- Dy1 In4 Pt4 in No. 194, (10-12) surface: r²SCAN surface energy σ 1.19 J/m2
- Ca3 Ga2 Pt2 in No. 57, (111) surface: r²SCAN vacuum work function 2.86 eV
- Mg1 Ni1 Ti1 in No. 129, (001) surface: r²SCAN r²SCAN adsorption energy E_ads of molecularly adsorbed NH3 -0.71 eV
- Cu3SbS4 in Pmn21: r2SCAN+rVV10 total magnetic moment per atom 0.00 μ_B/atom